Simulation summary

- amorphous InGaZnO4 (cooled at 3 K/ps), O atom (bonded to 3 Ga; 3.73 Å from the defect) at interstitial H (charge -1; as a hydroxyl; nearest metals Ga at 2.4 Å, Zn at 2.5 Å, Ga at 2.5 Å, Zn at 2.7 Å and Zn at 2.8 Å): LAK on r2SCAN geometries (remark: such values missed their lab check; a learned potential made the glass; it may ionize in a larger cell; metals trap two of the electrons, and in HSE06 such forms are almost never as stable as charge +1; includes a lasting rearrangement of the glass) ¹⁷O NMR quadrupolar coupling parameter C_Q 4.93 MHz